r²SCAN predicts that Pd migration by the interstitial mechanism in WSe2 in P63/mmc (bulk 2H, charge 0) has an Em in the (0 0 1) plane of 0.64 eV.
HSE06 on a learned potential's paths predicts that V_O migration in N-diniobium pentoxide (ion charge: -2, path: the easiest) has a migration barrier Em of 0.80 eV.
RPA+ on r²SCAN's orbitals gives Ca migration by the interstitial mechanism in HfO2 (polar orthorhombic, charge +2) (remark: r2SCAN's barrier changed by +0.47 eV from the smaller supercell to the larger, so it may not be converged in the cell's size; this method missed its lab check) an Em along [0 0 1] of 2.24 eV.
RPA+ on HSE06's orbitals gives Al migration by the interstitial mechanism in InP (zinc-blende, charge +3) a migration barrier in all three dimensions of 1.59 eV.